Calculated properties

* oxygen vacancy with incorporated fluorine near the interface between amorphous La₂O₃ and the amorphous SiO₂ beneath it, 0.5 Å from interface 1 on the amorphous La₂O₃ side: DFT (r2SCAN) (remark: one site in one model; one charge is only metastable; includes a wider rearrangement of the stack; the same calculation in HSE06 missed its lab check) (+1/0) charge transition level above the a-La₂O₃ VBM 3.78 eV